cubic perovskite PbZrO3 by MACE-MPA-0 (machine-learned potential) (remark: without LO-TO splitting) => ω_max(Γ) 522 cm-1
potassium scandium niobium oxide KScNb2O6 [P4/mmm, tetragonal] by SevenNet-l3i5 (machine-learned potential) (remark: without LO-TO splitting) => ω_max(Γ) 745 cm-1
thallium gallium phosphide TlGa2P3 [I-4m2, tetragonal] by PET-OMat-S (machine-learned potential) (remark: without LO-TO splitting) => ω_max(Γ) 336 cm-1
anatase-type ZrO2 [I4_1/amd, tetragonal], +1% biaxial strain in the (001) plane by r2SCAN (remark: without LO-TO splitting) => ω_max(Γ) 596 cm-1 [lab value: unstrained ZrO2 (monoclinic, P21/c): highest zone-centre phonon = 757 cm⁻¹ (highest Raman-active mode, Raman spectroscopy)]